- S substituting for Si at the Σ9 (221)[1-10] symmetric tilt grain boundary in fluorite CoSi2, solute on the Si site 2.0 Å away from the interface plane, boundary area of 1.27 nm² per solute atom: r²SCAN (remark: not checked against measurements) bulk-to-segregation-site energy difference for the solute, substitutional in bulk CoSi2 as reference (negative = exothermic segregation) -0.66 eV